V2AlAs3 in I4/mmm by r2SCAN+rVV10 => average volume per atom 17.2 Å^3/atom
NaAgF2 in P3m1, (11-20) surface by r²SCAN => VBM depth below vacuum 5.81 eV
Hf2Ga2N in P1 by r²SCAN => magnetization M 0.00 μB per atom
CoGaAl in P4mm by r²SCAN => mass density 6.45 g/cm³, ΔE vs. competing phases 90 meV per atom, cohesion energy 3.99 eV/atom, density of states at the Fermi level 0.23 per eV per atom
Mn4 Ti5 in I4/mmm, double counting: fixed, bands: pbesol, kelvin: 600 by PBEsol+DMFT at 600 K with a fixed double counting, paramagnetic => PM-state E_gap (DMFT) 0.0 eV, ratio of the DMFT effective mass to the band mass 1.40, γ_DMFT per f.u. 30.4 mJ/(mol K²), maximum persistent local moment μ_loc (one Cartesian component, paramagnetic DMFT) 0.50 Bohr magnetons, largest equal-time local moment ⟨m_z²⟩^(1/2) from dynamical mean-field theory (DMFT) 2.11 Bohr magnetons
HgBeSe2 in R3m by r2SCAN+rVV10 => magnetization M 0.00 μB per atom
Ge3 Sb4 in P-3m1 by r2SCAN+rVV10 => ΔHf 0.03 eV/atom
Cl9 Mn5 Te1 in P21/c by r2SCAN+rVV10 => average volume per atom 22.4 Å^3/atom
Ti2Fe3IrSi2 in Pn-3m by r²SCAN => magnetization M 0.00 μB per atom
MnCr2O4 (manganese(II) chromite) in Fd-3m by r²SCAN => elastic shear modulus 65 GPa, elastic modulus (E) 176 GPa
Cl1 La1 Os1 in P-3m1 by r2SCAN+rVV10 => mass density 7.51 g/cm³, cohesion energy 6.05 eV/atom, density of states at the Fermi level 0.434 per eV per atom
Na2AgCr2O8 in P-1 by r2SCAN+U => ΔHf -1.62 eV/atom
Sb2 Si2 Te1 in P2/c by r2SCAN+rVV10 => average volume per atom 27.4 Å^3/atom
Ag1 Ba1 Sb1 in P63/mmc by r2SCAN+rVV10 => ΔHf -0.93 eV/atom
Al1 B1 Hf1 O5 in P21/c by r²SCAN => average volume per atom 10.0 Å^3/atom
Mg1 Na1 O6 Ta1 Ti1 in R3 by GGA-PBEsol => ΔHf -2.82 eV/atom
Ga2 Ge1 Sb1 in P3m1 by r2SCAN+rVV10 => average volume per atom 25.2 Å^3/atom
BaMnO3 (barium manganese trioxide) in P-6m2 by r²SCAN => magnetization M 0.00 μB per atom
Co1 Ni1 Si1 in Pnma, double counting: fixed, bands: pbesol, kelvin: 600 by PBEsol+DMFT at 600 K with a fixed double counting, paramagnetic => PM-state E_gap (DMFT) 0.0 eV, ratio of the DMFT effective mass to the band mass 1.50, γ_DMFT per f.u. 9.5 mJ/(mol K²), maximum persistent local moment μ_loc (one Cartesian component, paramagnetic DMFT) 0.30 Bohr magnetons, largest equal-time local moment ⟨m_z²⟩^(1/2) from dynamical mean-field theory (DMFT) 1.40 Bohr magnetons
O4 Sn1 Ti2 in C2/m by r2SCAN+U+rVV10 => ΔHf -2.63 eV/atom
Cl3 Li1 S3 Ti2 in P-31m by rev-vdW-DF2 => ΔHf -1.62 eV/atom
C1 Mn5 Si3 in P63/mcm by r²SCAN => average volume per atom 11.3 Å^3/atom
Mo1 Os8 Re1 in Amm2 by r²SCAN => average volume per atom 14.2 Å^3/atom
Ba1 Mn3 Se4 in P-43m by r²SCAN => computed electronic band gap 1.97 eV